Cu$_2$MgSiSe$_2$S$_2$ [C2, no. 5], (1 0 0)-oriented surface; HSE06, as a correction to r²SCAN+rVV10; ionisation energy (IE) of the most stable crystal face calculated with HSE06 5.53 eV; electron affinity (EA) from the HSE06 hybrid functional 2.99 eV